Computed values

clean W(110) surface, reaction Hf(NMe2)4 → C8H23HfN4* + H* (by C-H scission; Hf(NMe2)4 = tetrakis(dimethylamido)hafnium) at a full inhibitor layer of 1,2,4-triazole (bound by triazole → C2H3N3*; 2.7 per nm²), less one molecule per cell,, 10 Pa gas pressure, 1.48 nm² cell by transition-state theory on optB88-vdW//r2SCAN+rVV10 (remark: not checked against measurements; with estimated vibrations) -> log10 of the net turnover frequency in s⁻¹ at 150 °C, neglecting competing reactions 2.0, log10 of the net turnover frequency in s⁻¹ at 250 °C, neglecting competing reactions 2.7, log10 of the net turnover frequency in s⁻¹ at 350 °C, neglecting competing reactions 1.2
amorphous HfO₂ with 6.7 OH/nm², reaction O-H* + SiMe3(OMe) → O-SiMe3* + MeOH (SiMe3(OMe) = methoxytrimethylsilane), in-plane cell area 1.19 nm² by optB88-vdW//r2SCAN+rVV10 (remark: not checked against measurements; one patch of a glass that a learned potential made) -> reaction energy from the separated reactants to the adsorbed products -1.13 eV, reaction energy from the separated reactants to the separated products -0.37 eV, reaction energy for desorption of the gaseous product 0.76 eV